First-principles data

Calculations on ruthenium incorporated on the magnesium sublattice in cubic MgZn7Se8 in #216 (an ordered alloy) with HSE06 yield a minimum Ru–Se interatomic distance in charge state +2 of 2.35 angstrom, a ruthenium displacement from the lattice site in the +2 charge state of 0.03 angstrom, a minimum Ru–Se interatomic distance in charge state +1 of 2.38 angstrom, a ruthenium displacement from the lattice site in the +1 charge state of 0.08 angstrom, a minimum Ru–Se interatomic distance in charge state -1 of 2.51 angstrom and a ruthenium displacement from the lattice site in the -1 charge state of 0.01 angstrom.